With hybrid DFT (HSE06), we obtain for NbRuIr2 in P4/mmm a DOS within ~0.2 eV of EF of 0.427 states/eV per atom and a mean Fermi velocity ⟨vF⟩ of 6.713 10⁵ m/s.

Calculations on hexagonal Mo₃NiRh₂ in P-6m2, #187 with vdW-DF-cx yield a DOS within ~0.2 eV of EF of 0.947 states/eV per atom.